## cubic Dy-Al compound DyAl3(211) (space group Pm-3m)
r²SCAN results
work function φ: 3.8 eV

## Au2TiAl (space group Fm-3m)
r2SCAN+rVV10 results
volume: 16 Å³/atom

## orthorhombic Ag-Zn-Al compound AgZn2Al (space group Pmm2)
r²SCAN results
mass per unit volume: 7.19 g/cm³
formation energy ΔEcp relative to the most competing phases: 49 meV/atom
E_coh: 2.33 eV/atom
DOS(EF): 0.23 per eV per atom

## monoclinic W-Ni compound WNi (space group P21/m)
r²SCAN results
shear modulus G: 85 GPa
elastic modulus: 231 GPa

## Sr2SmNbO6 (space group P21/c)
r²SCAN results
remark: 4f moments left out
net magnetic moment μ: 0.0 μB/atom

## orthorhombic calcium zirconium oxide (Ca2ZrO4) (space group Pbam), neutral vacancy on the oxygen sublattice (V_O), O-rich chemical potentials
r²SCAN results
ΔEf: 7.0 eV

## monoclinic strontium tin nitride (Sr5Sn2N6) (space group C2/c)
HSE results
theoretical bandgap: 2.1 eV

## orthorhombic Cu2GeTeSe2(112) (space group Imm2)
r2SCAN+rVV10 results
surface energy per unit area: 0.6 J m⁻²

## CaSc2S4 (space group Pnma)
r2SCAN+rVV10 results
formation enthalpy: -2.3 eV/atom

## LiTl2NbS4 (space group Fddd)
r2SCAN+rVV10 results
volume: 26 Å³/atom

## monoclinic Bi2OSe2 (space group C2/m)
r2SCAN+D4 results
net magnetic moment μ: 0.0 μB/atom

## tetragonal niobium boride (Nb3B2) (space group P4/mbm), carbon at an interstitial site (C_i)
r²SCAN results
binding energy (BE) of one additional C atom: -1.54 eV
change in cell volume induced by one extra carbon atom: 8.3 Å^3
ΔM_tot of the cell on adding one C atom: 0.00 μB

## BaPd3Si (space group Imma), (101) surface
r2SCAN+rVV10 results
work function φ: 2.5 eV

## scheelite-type BaMoO4 (space group I41/a)
r²SCAN results
elongation of the equilibrium morphology: 1
equilibrium morphology flatness: 1.18
Wulff area fraction of the main facet family: 46 %
surface energy weighted by Wulff facet area fractions: 0.50 J m⁻²
nanoparticle formation energy (size 5 nm): -2.693 eV/atom
Wulff shape sphericity Ψ: 0.93

## NbMoSi4 (space group P2)
r²SCAN results
mean E_vac for a set of vacancies: 1.86 eV

## tetragonal La-Zn-Bi compound La4Zn3Bi8(102) (space group I-42m)
r²SCAN results
remark: on (102), next to La and Zn
r2SCAN E_act for surface dissociation of H2 (gas-phase initial state): 0.498 eV
kinetic barrier to dissociation of surface-bound H2 with the r2SCAN meta-GGA: 0.64 eV
H2 dissociation TS energy (r2SCAN): 0.50 eV
H2 dissociated-state energy with the fragments next to each other (r2SCAN meta-GGA): -0.31 eV

## tetragonal SrTe3O8 (space group P42/m), substitutional silicon impurity at the tellurium site (Si_Te)
r2SCAN, against HSE06's band edges results
acceptor level above the VBM: 2.34 eV

## monoclinic Ag2CdGeS4 (space group Pc)
r²SCAN results
formation enthalpy: -0.4 eV/atom

## trigonal cadmium iridium oxide (CdIr2O6) (space group P-31m)
r²SCAN results
remark: the magnetic order is undecided
net magnetic moment μ: 0.0 μB/atom

## CaTiO3 (space group R-3)
r²SCAN results
bulk modulus B0: 151 GPa
experiment: CaTiO3 (perovskite, Pnma): bulk modulus = 177 GPa (isotropic aggregate)

## Ti4NiSb2 (space group I4/mcm)
r²SCAN results
mass per unit volume: 6.33 g/cm³
formation energy ΔEcp relative to the most competing phases: 41 meV/atom
E_coh: 4.59 eV/atom
DOS(EF): 0.51 per eV per atom

## cubic Ti-V-Mo compound TiVMo2(221) (space group Fm-3m)
r²SCAN results
work function φ: 4.1 eV

## orthorhombic V3SiC (space group Cmcm)
r²SCAN results
volume: 11 Å³/atom

## Fe4CoGa2 (space group R-3m), (11-20) surface
r²SCAN results
molecular NH3 adsorption energy (DFT, r2SCAN): -0.77 eV